1. orthorhombic LiCe2O3H (Immm, #71): r2SCAN net spin moment 0.26 μ_B/atom